the reaction IrCl3* + B* → IrCl2* + BCl* on Ir(111) precovered with 21.3 B per nm² (1.03 nm² cell) was studied in optB88-vdW//rev-vdW-DF2 (remark: the same calculation in rev-vdW-DF2 missed its lab check on clean surfaces' barriers; the saddle has no imaginary mode on a rigid slab; the surface itself rearranges; the layer rearranges into a higher form than its reference, and a lower one may exist; the search may have missed a lower arrangement of the layer; the barrier may be too low, as DFT didn't follow the whole path; the clean surface's value is doubtful), where its TS energy shift, covered minus clean surface, gas-referenced equals -0.75 eV.

Within optB88-vdW//rev-vdW-DF2, Sc(acac)3 adsorbed on Al/Sc-terminated Al3Sc(111) precovered with 2.5 CH3CH(CH2)CH3 per nm² (2.03 nm² cell, acac: acetylacetonate) (remark: the same calculation in rev-vdW-DF2 missed its lab check on clean surfaces) is found to have an adsorption energy (negative values indicate binding) of -2.84 eV and a ΔΔE_ads vs. clean surface (positive = weaker binding) of 0.30 eV.

An In atom (bonded to 5 O at 2.07 to 2.25 Å; bonded to the added O; 0.6 Å into the amorphous InGaZn4O7 from the interface) at interstitial O (charge -2; 2.2 Å into the amorphous InGaZn4O7 from the interface) in a stack of amorphous Al2O3 on amorphous InGaZn4O7 was studied in hybrid DFT (HSE06) (remark: one small model of the interface; includes a wider rearrangement of the stack), where its ground-state intrinsic atomic orbital (IAO) charge on the indium atom equals 1.24 e.

CHF3 on freestanding 1L-WS2 (0.72 intact molecules per nm²) was studied in HSE06-D3//r²SCAN+rVV10 (remark: not checked against measurements), where its E_ads (negative for stable adsorption) equals -0.21 eV.

An O atom (neighbours In at 2.19 Å (which has 6 O), In at 2.20 Å (6 O), In at 2.24 Å (6 O), In at 2.36 Å (6 O), In at 2.46 Å (6 O)) in In-Ga-Zn oxide (amorphous, 4:1:1 metal atomic ratio) (no defects, quench #6, broadening = 1 eV, energy calibrated to expt. ZnO peak) was studied in r²SCAN with a full core hole (remark: not checked against measurements; a learned potential made the glass), where its O K-edge XANES peak height (absolute cross section, peak 1 of 2) equals 1.33 Mb and its cross section at the 2nd of 2 maxima in the O K-edge NEXAFS equals 1.12 Mb.

Within LC-ωPBE-D3(BJ)/SMD//B3LYP-D4, the H3PO4-induced splitting of the Si–N bond in a water-solvated silicon nitride cluster (Si(NH2)2(OH)-NHSiH3) (extra explicit waters: 6, etchant: 1 M, mechanism: associative, path: alternative to the lowest found) (remark: this method missed its lab check; rough, as a constrained structure stands in for a saddle; ωB97M-V's Si-N barriers are far below those from measured etch rates) is found to have a Gibbs free energy of activation ΔG‡ at 25 °C for the greatest climb from the reactants or any previously reached minimum of 61.9 kJ/mol.

dissociation of adsorbed cyclo[C(CH3)(SiCl2)CHCHCHCH] into adsorbed MeCp and adsorbed SiCl2 on Si-terminated HfSi(210), with axes b < c < a was studied in harmonic transition-state theory on RPBE//rev-vdW-DF2, where its log10 of the rate constant of the forward reaction in s⁻¹ at 200 °C equals 12.9, its log10 of the rate constant of the forward reaction in s⁻¹ at 300 °C equals 13.1, its log10 of the rate constant of the forward reaction in s⁻¹ at 400 °C equals 13.1 and its log10 of the reverse rate coefficient in s⁻¹ per surface site at 300 °C, for unit coverages of the reacting species equals 5.3.

Within LAK on r²SCAN geometries, an O atom (bonded to 1 In, 1 Ga and 2 Zn; 3.27 Å from the defect) at an O vacancy with one H 3.4 Å away (charge -1; as H on metal; the missing O was bonded to 1 Ga and 2 Zn; the metals nearest to the vacant site are Zn at 1.6 Å, Zn at 1.7 Å, Zn at 2.1 Å, Zn at 2.2 Å and Zn at 3.3 Å) in In-Ga-Zn oxide (amorphous, 1:1:4 metal atomic ratio) (remark: such values missed their lab check; a learned potential made the glass; it may ionize in a larger cell; metals trap two of the electrons, and in HSE06 such forms are almost never as stable as charge +1; includes a lasting rearrangement of the glass; the sign means little, as η is near 1) is found to have a NQCC C_Q for ¹⁷O of -3.08 MHz.

Within PBEsol on rescaled r²SCAN geometries, carbon trapped by the molybdenum vacancy in cubic Mo3Al (space group Pm-3n) (C adjacent to 4 Mo and 2 Al) (remark: not checked against measurements) is found to have a binding energy E_b between the vacancy and the C interstitial (zero-point vibrations omitted, positive if binding is favourable) of 1.83 eV and a C–vacancy binding energy (relative to interstitial C, positive for attraction, with r2SCAN ZPE correction) of 1.87 eV.

a single Cu adatom on the Al(111) surface alloy with 25 at.% Ga in the outermost layer was studied in r²SCAN+rVV10 (remark: this method missed its lab check on metal adatoms; the adatom is metastable, as it's lower once it enters or rearranges the surface; the added element's arrangement is assumed), where its ΔE_ads from the free atom (negative = exothermic) equals -3.100 eV.

single Re atom on S-deficient freestanding monolayer 1H-NbS2, one S atom removed from the top surface was studied in RPBE on rev-vdW-DF2 geometries (remark: not checked against measurements), where its penetration barrier through the sheet from the most stable site equals 1.73 eV.

A Ti-for-B substitution in cubic BAs (space group F-43m) (defect charge -1, spin moment 2 μ_B, off-center Ti in a vacancy-interstitial-like configuration) was studied in DFT (r2SCAN), where its distance r(Ti–As) to the 7th nearest As (counting atoms neighbouring Ti or its site before relaxation) equals 3.95 Å and its radial force constant for the 7th shortest Ti–As contact (counting As atoms neighbouring Ti or its unrelaxed site) equals 0.5 eV/Å².

the second intermediate in the aqueous oxidation of the Si-Ge bond of SiH(OH)2-GeH3 (a cluster model of SiGe) by H2O2 with HF (3 further explicit waters, etchant at 1 mol/L, its parts already together, multistep oxidation; at this point: adduct) was studied in B3LYP-D4/C-PCM, where its Si(central)–Ge(leaving) bond length equals 2.402 Å.

the gas-phase reaction Re(CF3)(CO)5 → Re(CF3)(CO)4 + CO was studied in a collision-limit estimate on ωB97M-V//PBE0-D3(BJ) (remark: not checked against measurements), where its log10 of the upper limit to the high-pressure-limit rate constant (s⁻¹) at 200 °C equals -0.1, its log10 of the upper limit to the high-pressure-limit rate constant (s⁻¹) at 300 °C equals 3.1 and its log10 of the upper limit to the high-pressure-limit rate constant (s⁻¹) at 400 °C equals 5.3.

an additional F atom in a-Ir45Ta55 (no ZPVE, mean of per-cell values) was studied in RPBE on rescaled r²SCAN geometries (remark: not checked against measurements; a site's energy may be too low, if the glass itself settled; a most stable site has a host atom moved to another place, and a lower one may have been missed; the search's rougher settings may have chosen the wrong site or path; an unconverged hop may be higher; for H in metallic glasses such barriers are mostly above the measured ones; a learned potential made the glass), where its activation energy for diffusion Q_d equals 2.20 eV.

Within RPBE//rev-vdW-DF2, the reaction Ni(CH2CHCH)* → Ni* + CH2CHCH* on Ni-terminated δ-Ni2Si(100) (axes b < a < c) precovered with 8.6 SiCl per nm² (A = 1.05 nm²) (remark: the layer has a lower arrangement that the search missed; the barrier may be far too high, as the path may not begin at the reactant's lowest pose; the saddle has no imaginary mode on a rigid slab; the layer rearranges into a higher form than its reference, and a lower one may exist) is found to have a TS energy shift, covered minus clean surface, gas-referenced of 4.13 eV.

Within r²SCAN+rVV10, GaN(10-10) with NH2 singly capping each uppermost Ga and H singly capping each uppermost N, at an adsorbed HCl loading of 6.1 per nm² (cell area 0.99 nm²) is found to have an initial-state mean Bader charge of the surface nitrogen atoms that go on to bond 1 added H of -1.31 e and a final-state mean Bader charge of surface nitrogen bonded to 1 added H of -1.30 e.

An O atom (bonded to 3 Al at 1.74 to 1.95 Å; 2.7 Å from the defect's centre; 3.2 Å into the amorphous Al2O3 from the interface) at an O vacancy with added 2 H (charge 0; 0.8 Å into the amorphous Al2O3 from the interface) in a stack of amorphous Al2O3/amorphous SiO2 heterostructure was studied in HSE06 ΔSCF (remark: atoms' shifts narrowly missed their lab check; one small model of the interface), where its E_B − ⟨E_B⟩ for O 1s (average taken inside the amorphous Al2O3 without the defect) equals 0.19 eV.

Within r²SCAN+rVV10//rev-vdW-DF2, the decomposition of chemisorbed or physisorbed Hf(NH3)I to surface-bound Hf(NH3) and I on Hf/N-terminated HfN(100) (remark: the same calculation in rev-vdW-DF2 missed its lab check; the top lies below the separated reactants or products) is found to have an activation barrier relative to the adsorbed reactant of 0.31 eV.

a 6-atom Fe cluster on a free monolayer of MoS2, with one top S in 16 missing (unreacted with the surface) was studied in HSE06+D3(BJ)//r²SCAN+rVV10 (remark: the same calculation in r2SCAN+rVV10 missed its lab check; the program warned about an electronic state; the flat form isn't level), where its heaped or upright minus flat-lying energy difference equals -0.90 eV.

the decomposition of adsorbed Ru(CH3C(CH2)CH3)Cl(CO)3 to adsorbed RuCl(CO)3 and CH3C(CH2)CH3 species on the Al/Ru-terminated (110) surface of RuAl was studied in harmonic transition-state theory on optB88-vdW//rev-vdW-DF2 (remark: the same calculation in rev-vdW-DF2 missed its lab check on barriers; a ligand is bound by another atom than usual; the barrier may be far too high, as the path may not begin at the reactant's lowest pose), where its log10 of the rate constant of the forward reaction in s⁻¹ at 200 °C equals 2.0, its log10 of the rate constant of the forward reaction in s⁻¹ at 300 °C equals 4.2 and its log10 of the rate constant of the forward reaction in s⁻¹ at 400 °C equals 5.8.

H interstitial in amorphous In-Sn-Zn-O (In:Sn:Zn = 4:1:1) (site mean) was studied in HSE06 (relaxed in HSE06) (remark: a learned potential made the glass; not checked against measurements; the RPA puts such levels lower in energy), where its level depth E_C − ε(+1/-1) with charge -1 limited to the hydride form equals -1.33 eV.

A Zn atom (bonded to 4 O; 2.43 Å from the defect) at interstitial H (charge -1; as a hydroxyl; nearest metals Zn at 2.4 Å, Zn at 2.5 Å, Zn at 2.5 Å, Zn at 2.8 Å and Zn at 3.1 Å) in amorphous Ga-Zn oxide (Ga:Zn = 1:5) was studied in DFT (r2SCAN) (remark: such values missed their lab check; a learned potential made the glass; it may ionize in a larger cell; metals trap two of the electrons, and in HSE06 such forms are almost never as stable as charge +1), where its ⁶⁷Zn quadrupolar coupling constant C_Q equals -12.7 MHz and its EFG asymmetry parameter η equals 0.53.

Within RPBE//rev-vdW-DF2, the reaction H2O* → OH* + H* on Rh(111) precovered with 1.9 acac per nm² (1.57 nm² cell, acac: acetylacetonate) (remark: the clean surface's cell may differ in width) is found to have a TS energy shift, covered minus clean surface, gas-referenced of -0.03 eV.

Within G0W0@ωB97X-D3(BJ)//ωB97X-D3(BJ), gaseous PO(OMe) (name: methoxooxophosphorus) is found to have a binding energy of occupied level 1 counted down from the HOMO, degenerate levels counted once of 11.0 eV, a binding energy of occupied level 2 counted down from the HOMO, degenerate levels counted once of 12.0 eV, a binding energy of occupied level 3 counted down from the HOMO, degenerate levels counted once of 12.5 eV, a binding energy of occupied level 4 counted down from the HOMO, degenerate levels counted once of 13.6 eV, a binding energy of occupied level 5 counted down from the HOMO, degenerate levels counted once of 15.8 eV and a binding energy of occupied level 6 counted down from the HOMO, degenerate levels counted once of 16.7 eV.

Within DFT (PBEsol), an isolated Ag adatom at the B-type step (triangular microfacet) on Os(0001) is found to have an energy at the lower step edge relative to the terrace of -0.445 eV.

Within r²SCAN ΔSCF on r²SCAN+rVV10 geometries, a C atom (in C2H5Zn; bonded to 3 H and C) of the adsorbed product of the step O-H* + ZnEt2 → O-ZnEt* + C2H6 on hydroxylated bixbyite Y2O3(111), with 3.1 bridging OH per nm² (coverage 0.52 per nm²) (remark: its lab check passed, but had no case like this; the product may have lower forms) is found to have a C 1s binding energy (referenced to the vacuum level of the adsorbate-free surface, calibrated to one measured line) of 288.93 eV.

The etch step (*GeH)(*Si)2Si(OH) + H2O(g) + H2O(g) → (*GeH)(*Si)Si(OH)2 + *SiH + H2O(g) (H2O breaking the Si-Si back bond, with a second H2O as the proton's relay) on H-covered Si0.5Ge0.5(100) surface (2×1, 1 H on each dimer atom) (reactant geometry at Si: r(Si–O) = 1.66, r(Si–Si) = 2.35 and 2.36, r(Si–Ge) = 2.47 Å, scissile bond 2.36 Å, A_cell = 1.22 nm²) was studied in r²SCAN+rVV10 (remark: not checked against measurements; one random arrangement of the alloy), where its energy change on co-adsorbing the two unreacted molecules (negative means bound) equals -1.00 eV, its relative energy of the separated products (separated reactants = 0) equals -0.50 eV, its reaction energy before product desorption (relative to isolated reactants) equals -0.92 eV and its energy required to desorb the volatile reaction product equals 0.42 eV.

A Fe-for-Hf substitution in hafnon (HfSiO4) (charge state 0, total spin 3, approximate point group C1) was studied in DD-PBE0 on HSE06 geometries (remark: the ground state is unsure), where its summed spin population Σρ(Fe) equals 4.38 electrons, its summed spin population Σρ(Hf) equals -0.01 electrons, its summed spin population Σρ(O) equals 1.62 electrons and its summed spin population Σρ(Si) equals 0.01 electrons.

Within DFT (r2SCAN), Mg on Hf's site next to Si on Hf's site in HfZrO4 (space group Pc) (polar orthorhombic phase, Hf and Zr in alternate (001) planes, charge -2, C1 symmetry, atom: the defect's Si, with 4 O, 1 Zr and 1 Mg as neighbours) is found to have a largest wavenumber from the one-atom partial Hessian (rest of the lattice frozen) of 728 cm-1, an Einstein-oscillator wavenumber ν̃_E for one atom vibrating along its second-stiffest axis in an otherwise rigid lattice of 631 cm-1 and a lowest vibrational wavenumber from the single-atom partial Hessian (all other atoms frozen) of 535 cm-1.

Within ωB97M-V//r²SCAN+rVV10, the reaction O-H* + AlMe2(OiPr) → O-AlMe(OiPr)* + CH4 (first ligand exchange) on hydroxylated monoclinic ZrO2(-111), with 2.3 terminal OH, 2.3 bridging OH and 2.3 H2O per nm² (1.33 nm² cell) (remark: r2SCAN+rVV10 missed its lab check on barriers; other bonds change too) is found to have a ΔE‡ (from the adsorbed state) of 0.74 eV.

the reaction CO* → C* + O* on Al/Co-terminated CoAl(110) precovered with 6.6 O per nm² (0.91 nm² cell) was studied in rev-vdW-DF2 (remark: this method missed its lab check on clean surfaces' barriers; any barrier to entering the layer is left out), where its apparent activation energy relative to the gas-phase reactant equals -0.71 eV.